* AsAuBaSr in F$\bar{4}$3m: r2SCAN+rVV10 average Ba Bader charge 1.27 e, average Sr Bader charge 1.42 e, average Au Bader charge -1.04 e, average As Bader charge -1.65 e
* Sn3Sb8 in R-3m: r2SCAN+rVV10 bulk modulus B 42 GPa
* Br$_4$I$_3$SeTa$_3$ in P3m1: r2SCAN+rVV10 electron effective mass m$_n$* (density of states) 4.9 m_0, effective density of states in the conduction band at 300 K 2.7e+20 per cm³, energy distance from the lowest conduction band to the next 1.00 eV, effective mass of a hole (m*$_h$) 7.2 m_0, m$_h$* (DOS) 15 m_0, N$_V$ (300 K) 1.4e+21 per cm³
* Mg$_3$Ni$_{20}$P$_6$ in Fm$\bar{3}$m: DFT-r2SCAN Ni 3d projected DOS at the Fermi level (states/eV per Ni atom) 0.18, P 3p projected DOS at the Fermi level (states/eV per P atom) 0.068